Computed values

sodium calcium nickel chloride (NaCa2NiCl3) (P4/mmm, no. 123) / r2SCANh / magnetization M 0.00 μB/atom
magnesium cadmium arsenide (MgCdAs4) (F222, no. 22) / r²SCAN / magnetization M 0.00 μB/atom
strontium tungstate (Cmc21, no. 36) / r²SCAN / magnetization M 0.00 μB/atom
magnesium rhodium germanide (MgRh2Ge2) (P-3m1, no. 164) / r²SCAN / magnetization M 0.00 μB/atom
TiNi12Zn3 (Im-3m) / r²SCAN / magnetization M 0.27 μB/atom
scandium gallium nitride (ScGa4N5) (R3m, no. 160) / r²SCAN / magnetization M 0.00 μB/atom
Zr12Si8SeS3 (Pmm2, no. 25) / r²SCAN / magnetization M 0.00 μB/atom
tantalum tungsten molybdenum nitride (TaW2MoN6) (Cmcm, no. 63) / PBEsol / magnetization M 0.00 μB/atom
B5C2N5 (P2/c) / r²SCAN / magnetization M 0.00 μB/atom
In2Si4O9 (P63/m, no. 176) / r²SCAN / magnetization M 0.00 μB/atom
Bi2SF4 (C2/m, no. 12) / r2SCAN+rVV10 / magnetization M 0.00 μB/atom
strontium lanthanum platinum phosphide (SrLaPt6P2) (P4mm, no. 99) / r²SCAN / magnetization M 0.00 μB/atom
Al2GeTe (I-42d) / HSE06+D3 / magnetization M 0.00 μB/atom
orthorhombic lead(II) oxide / r²SCAN / magnetization M 0.00 μB/atom
scheelite scandium vanadate / HSE06 / magnetization M 0.00 μB/atom
niobium manganese cobalt antimonide (NbMnCo2Sb2) (I-42d, no. 122) / r²SCAN / magnetization M 0.67 μB/atom
La2C2N (C2/m) / r2SCAN+rVV10 / magnetization M 0.00 μB/atom
Y2Mn2B7C (Pmc21, no. 26) / r²SCAN / magnetization M 0.00 μB/atom
TlGaSe2 (I4/mcm) / r²SCAN / magnetization M 0.00 μB/atom
iron rhodium iridium germanide (FeRhIrGe) (I-4m2, no. 119) / r²SCAN / magnetization M 1.02 μB/atom
Sr-Pd compound SrPd5 (P6/mmm, no. 191) / r²SCAN / magnetization M 0.00 μB/atom
Mg11Al2O2(NH)2(CN2)9Cl2 (P-3m1, no. 164) / r2SCAN+rVV10 / magnetization M 0.00 μB/atom
NbWO5 (C2/c) / r2SCAN+U / magnetization M 0.00 μB/atom
Zn2AlSiPSe4 (C2221, no. 20) / r²SCAN / magnetization M 0.00 μB/atom